Be5Cu in F-43m, No. 216 | LDA | formation enthalpy -0.07 eV atom⁻¹
LuAuGe in P6_3mc, No. 186, +1% strain applied along the [1-100] axis | PBEsol | DOS within ~0.2 eV of EF 0.196 states/eV per atom | Drude plasma energy ħω_p averaged over directions 1.718 eV | (ρλ)_avg over directions 79.72 10⁻¹⁶ Ω m² | elastic strain energy 0.658 meV/atom | uniaxial tensile stress (negative in compression) 1.107 GPa
TiCo2In in Fm-3m, No. 225 | r²SCAN (remark: doubtful) | ρ 8.412 g cm⁻³ | average nearest-neighbor distance 2.620 Å | cell parameter a 6.051 Å | average distance from the In site to its 8 nearest neighbors 2.620 Å
TaVMn4Ga2 in I4/mmm, No. 139 | r²SCAN (remark: doubtful) | cell parameter a 5.985 Å | lattice parameter c 6.320 Å | ρ 8.672 g cm⁻³ | average nearest-neighbor distance 2.641 Å
CuGeF6 in P-1, No. 2, (001) in-plane biaxial strain of -0.5% | r2SCAN+rVV10 | maximum spin magnetic moment on a single atom 0.823 μB
Ga3BNAs3 in Amm2 | r²SCAN (remark: without LO-TO splitting) | ω_max(Γ) 675 cm-1
ordered AgIn0.5Ga0.5Se2 in I-42m, No. 121 | LDA | V/N 25.3 A^3/atom
rubidium orthovanadate (Rb3VO4) in I-42m, No. 121 | HSE06 | calculated min. direct gap 4.817 eV
AuCuGa2Te4 in I-42m | r²SCAN | formation enthalpy -0.29 eV atom⁻¹
Ta3Mo in Immm, No. 71, using the Zr3Mo cell parameters | HSE06 | DOS within ~0.2 eV of EF 0.833 states/eV per atom | mean magnitude of the group velocity on the Fermi surface 4.388 10⁵ m/s
ZnAlPSe in R3m, No. 160 | M05 | calculated energy band gap 3.87 eV
GaAlTe3 in Cmc2_1, No. 36 | MACE-MPA-0+D3(BJ) (machine-learned potential) | GH 15.44 GPa | Young's modulus (Voigt–Reuss–Hill average) 40.23 GPa | max. Γ phonon freq. (computed cell) 253.9 cm-1 | Hill-averaged Poisson ratio 0.302
tantalum(III) nitride (TaN) in Pm-3m, No. 221 | HSE06 | DOS within ~0.2 eV of EF 0.592 states/eV per atom
ZrRhNiCu in Pmmm, No. 47, +3% strain applied along the [001] axis | PET-OMAD-S (machine-learned potential) | elastic strain energy 7.566 meV/atom | uniaxial tensile stress (negative in compression) 5.581 GPa
IrCu2Ga in P4/mmm | LDA (remark: doubtful: differences from other cells or methods may come from unequal k-meshes, smearings or other settings) | frequency of the lowest Γ-point optical mode (negative values denote imaginary frequencies) 131.2 cm-1
ZnGeN2 in R-3m, on the lattice of ZnSiN2 | r²SCAN | average nearest-neighbor distance 2.006 Å | average distance from the Ge site to its 6 nearest neighbors 1.963 Å
ordered InSe0.25S0.75 in Pm, No. 6 | HSE06+D3(BJ) | V/N 26.2 A^3/atom
TaW2Cr in Imm2 | LDA | formation enthalpy 0.02 eV atom⁻¹
HgCN2 in P21/c | HSE06 | calculated energy band gap 3.22 eV
Sn3GeO8 in P-4m2, at 2.5 GPa | PET-MAD-S 1.6+D3(BJ) (machine-learned potential) (remark: without LO-TO splitting) | ω_max(Γ) 815 cm-1
LaCoIrGe2 in I-4m2 | HSE06 (remark: without LO-TO splitting) | ω_max(Γ) 272 cm-1
IrPS in P2_13, No. 198 | r2SCAN+D3(BJ) | frequency of the lowest Γ-point optical mode (negative values denote imaginary frequencies) 141.4 cm-1 | average ε∞ 12.93 | direction-averaged n(0) 3.596 | birefringence Δn (ne − no) 0.000
BaGaAlSe4 in P4/nbm, No. 125, (001) in-plane biaxial strain of +1.5% | PBEsol (remark: without LO-TO splitting) | ω_max(Γ) 391 cm-1
Fe2Co in P-3m1, No. 164, (0001) in-plane biaxial strain of +3% | r2SCAN+rVV10 | net magnetization 2.45 μB per atom